Computed values

In<sub>4</sub>Ga<sub>4</sub>Sn (space group I4/mmm) by DFT-r2SCAN → average atomic basin volume of indium from Bader analysis 23.8 Å³, average atomic basin volume of gallium from Bader analysis 20.8 Å³, average atomic basin volume of tin from Bader analysis 27.1 Å³
monoclinic C3H10CdNO7P (space group Cc) by r2SCAN+rVV10 → electron eff. mass (4° off the (100) normal) 0.82 m0, conduction-band effective mass along b 1.1 m0, electron effective mass at 4° from the c axis 5.9 m0
Y<sub>8</sub>BTe<sub>3</sub>Se<sub>3</sub> (space group R-3m) by r2SCAN+rVV10 → Y 4d PDOS per atom integrated over occupied states 2.1, centroid of the occupied Y 4d PDOS (E<sub>F</sub> = 0) -2.85 eV, B 2p PDOS per atom integrated over occupied states 2.7, centroid of the occupied B 2p PDOS (E<sub>F</sub> = 0) -1.54 eV, Te 5s PDOS per atom integrated over occupied states 1.6, centroid of the occupied Te 5s PDOS (E<sub>F</sub> = 0) -12.52 eV
Ag<sub>4</sub>ZnSn (space group P4/mmm) by DFT-r2SCAN → calculated E<sub>g</sub> (with SOC) 0.00 eV
SiHTe (space group C2/m) by r2SCAN+rVV10 → E<sub>f</sub> 0.0 eV per atom
K5CuO2(CO3) (space group Aem2) by DFT-r2SCAN → mean atomic volume 20 Å3/atom
Li<sub>3</sub>PaPu<sub>2</sub>Se<sub>6</sub> (space group C2/m) by DFT-r2SCAN → d<sub>NN</sub>(Li–Se) 2.84 angstrom, d<sub>NN</sub>(Pa–Se) 2.88 angstrom, d<sub>NN</sub>(Pu–Se) 2.95 angstrom
SnGeF<sub>6</sub> (space group C2/c), 119Sn Mössbauer spectroscopy by DFT-r2SCAN → δ(Sn) relative to CaSnO<sub>3</sub> or SnO<sub>2</sub> 4.27 mm/s, quadrupole splitting ΔE<sub>Q</sub> of Sn 0.83 mm/s, principal EFG component V<sub>zz</sub> at the Sn site -10.0 ×10²¹ V/m², Sn-site field-gradient asymmetry parameter 0.12